First-principles data

Q: What does r2SCAN+U give for O4TaTi (C2/m)?
A: The maximum local moment m_max is 0.68 μB, the net magnetization is 0.00 T and the FM stabilisation energy against the most favourable competing order is -7 meV per magnetic atom.

Q: What does r2SCAN+U give for BaCo2KO5 (Cm)?
A: The calculated E_gap is 1.4 eV.